Simulation summary

B27 titanium monosilicide(001) surface, 7.5 Å thick | GGA-PBE | mean distance to the nearest neighbour 2.464 Å | distance between the film's outermost nuclei 6.640 Å | shortest distance between two atoms 2.375 Å
orthorhombic Fe3Ni2(010) surface (space group #69), 5.7 Å thick | GGA-PBE | mean distance to the nearest neighbour 2.434 Å | distance between the film's outermost nuclei 3.857 Å | shortest distance between two atoms 2.397 Å
trigonal Al2Cu(11-20) surface (space group #164), 4.3 Å thick | r²SCAN | mean distance to the nearest neighbour 2.522 Å | distance between the film's outermost nuclei 2.802 Å | shortest distance between two atoms 2.489 Å
SnSiO4, (100) film, about 9 Å thick (on the ordered crystal's own axes), with S for the outermost O | GGA-PBE | mean distance to the nearest neighbour 1.898 Å | height between the outermost atoms 9.975 Å | distance from a replaced site to the nearest atom of the rest of the film 2.087 Å
monoclinic NbW2SiGe5(010) surface (space group #8), 4.7 Å thick | GGA-PBEsol | mean distance to the nearest neighbour 2.601 Å | distance between the film's outermost nuclei 3.703 Å | shortest distance between two atoms 2.483 Å
MnP-type NiSi (space group Pnma), (100) surface, 10.2 Å film | GGA-PBEsol | mean distance to the nearest neighbour 2.262 Å | distance between the film's outermost nuclei 9.195 Å | shortest distance between two atoms 2.225 Å
monoclinic TiMoN2O2(001) surface (space group #12), 18.9 Å thick | GGA-PBEsol | mean distance to the nearest neighbour 1.843 Å | distance between the film's outermost nuclei 17.23 Å | shortest distance between two atoms 1.726 Å
rhombohedral Hg2STe(11-20) surface (space group #160), 6.5 Å thick | LDA | mean distance to the nearest neighbour 2.545 Å | distance between the film's outermost nuclei 4.976 Å | shortest distance between two atoms 2.445 Å
In2GaAs3 (space group P3m1), (11-20) surface, 6.4 Å film | GGA-PBE | mean distance to the nearest neighbour 2.573 Å | distance between the film's outermost nuclei 4.916 Å | shortest distance between two atoms 2.457 Å
monoclinic Mn2SiGe(100) surface (space group #4), 4.6 Å thick | GGA-PBEsol | mean distance to the nearest neighbour 2.380 Å | distance between the film's outermost nuclei 3.248 Å | shortest distance between two atoms 2.330 Å
NbWS3Se (space group Cm), sheet, 2 layers | PBE+D3(BJ) | mean distance to the nearest neighbour 2.440 Å | height between the outermost atoms 9.387 Å | mean spacing of the layers 5.999 Å
IrPt (space group C2/m), (100) surface, 13.5 Å film | GGA-PBE | mean distance to the nearest neighbour 2.693 Å | distance between the film's outermost nuclei 11.41 Å | shortest distance between two atoms 2.650 Å
NiAl (nickel monoaluminide), (110) film, roughly 10 Å in thickness, outermost Al sites occupied by Sn | GGA-PBEsol | mean distance to the nearest neighbour 2.459 Å | height between the outermost atoms 8.987 Å | distance from a replaced site to the nearest atom of the rest of the film 2.542 Å
rhombohedral molybdenum disulphide, sheet, layer count 3 | PBE+D3(BJ) | mean distance to the nearest neighbour 2.400 Å | height between the outermost atoms 15.16 Å | mean spacing of the layers 6.014 Å
HfSn3Te4S4, sheet | r²SCAN | mean distance to the nearest neighbour 2.695 Å | height between the outermost atoms 3.832 Å | lattice constant a 3.790 Å | lattice constant b 13.68 Å | mean distance from S to its 3 nearest neighbours 2.611 Å | mean distance from Te to its 3 nearest neighbours 2.910 Å
scacchite (manganese chloride), sheet, layer count 2 | rev-vdW-DF2 (remark: not the ground state) | mean distance to the nearest neighbour 2.530 Å | height between the outermost atoms 8.643 Å | mean spacing of the layers 5.849 Å
In4GaP3Sb2 (space group R3m), (11-20) surface, 4.3 Å film | GGA-PBEsol | mean distance to the nearest neighbour 2.501 Å | distance between the film's outermost nuclei 3.261 Å | shortest distance between two atoms 2.298 Å
NaZnAs (space group P4/nmm), (100) surface, 8.2 Å film | GGA-PBEsol | mean distance to the nearest neighbour 2.644 Å | distance between the film's outermost nuclei 6.214 Å | shortest distance between two atoms 2.405 Å
cubic TiFe(110) surface (space group #221), 16.5 Å thick | r²SCAN | mean distance to the nearest neighbour 2.496 Å | distance between the film's outermost nuclei 14.63 Å | shortest distance between two atoms 2.386 Å
CsICl2 (space group R-3m), (11-20) surface, 15.0 Å film | LDA | mean distance to the nearest neighbour 2.763 Å | distance between the film's outermost nuclei 12.24 Å | shortest distance between two atoms 2.527 Å
monoclinic Cs2O6BrCl(010) surface (space group #8), 9.6 Å thick | GGA-PBEsol | mean distance to the nearest neighbour 1.896 Å | distance between the film's outermost nuclei 8.678 Å | shortest distance between two atoms 1.492 Å
Cs2SnI6 (space group Fm-3m), (111) surface, 13.9 Å film | GGA-PBE | mean distance to the nearest neighbour 3.178 Å | distance between the film's outermost nuclei 10.31 Å | shortest distance between two atoms 2.899 Å
orthorhombic WGeSi(010) surface (space group #42), 7.0 Å thick | GGA-PBE | mean distance to the nearest neighbour 2.547 Å | distance between the film's outermost nuclei 5.279 Å | shortest distance between two atoms 2.500 Å
trigonal InGaPSb(11-20) surface (space group #156), 4.3 Å thick | GGA-PBE | mean distance to the nearest neighbour 2.462 Å | distance between the film's outermost nuclei 3.250 Å | shortest distance between two atoms 2.324 Å